compound & system & theory & effective coordination number of Eu & mean bond length of Eu [Å] & effective coordination number of Zr & mean bond length of Zr [Å] & effective coordination number of O & mean bond length of O [Å] \\
\hline
polar orthorhombic (Pca21) ZrO2 with Eu on 6.25% of the cation sites and compensating vacancies on 1.56% of the O sites & stress-free, one quasi-random Zr30Eu2O63 cell & r²SCAN+rVV10 & 6.9 & 2.335 & 6.6 & 2.143 & 3.4 & 2.149 \\